Crystal	Case	Method	Remark	Result
2H-MoS2 (P63/mmc) with Se on 2.08% of the S sites (7.7×10²⁰ cm⁻³)	bulk layered crystal, periodic array of neutral dopants, at the undoped r2SCAN+rVV10 lattice, no spin-orbit coupling	HSE06 on r2SCAN+rVV10 geometries	not checked against measurements	dopant scattering potential for electrons (rms matrix element times cell volume, between states 1.32 Å⁻¹ apart and 0.00 eV from the band edge) 22 eV Å³
R3m-structured InGaZnO$_4$ with 4.9×10²⁰ W atoms per cubic centimeter in place of 4% of its Ga atoms	Ga, Zn in separate layers, ordered array of neutral dopants, undoped-host r2SCAN cell, site point group 3m, SOC off	TASK on r2SCAN geometries	not checked against measurements; another form is close in energy, and other methods may prefer it	dopant scattering potential for electrons (rms matrix element times cell volume, between states 0.50 Å⁻¹ apart and 0.80 eV from the band edge) 11 eV Å³